Computed values

With r2SCAN, we obtain for rhombohedral Sb (space group R$\bar{3}$m) (+4.5% shear strain between [0001] and [1-100]) a strain energy of 5.745 meV per atom and a shear stress σ$_s$ of 1.270 GPa. Calculations on Li8HfO6 (space group R-3) (-1.5% biaxial strain in the (0001) plane) with PBEsol yield a strain energy of 2.708 meV per atom and a mean in-plane normal stress in the tension-positive convention of -3.386 GPa. Calculations on Li2TaNbO6 (space group C2/m) (+2.4% uniaxial strain along [100]) with PET-OMat-S (machine-learned potential) yield a strain energy of 3.120 meV per atom and a stress along the uniaxial loading direction (positive for tension) of 3.291 GPa. Calculations on lithium niobate-type ZnGeO$_3$ (+1% biaxial strain in the (10-10) plane) with PET-OMat-S+D3(BJ) (machine-learned potential) yield a strain energy of 2.024 meV per atom and a mean in-plane normal stress in the tension-positive convention of 3.297 GPa.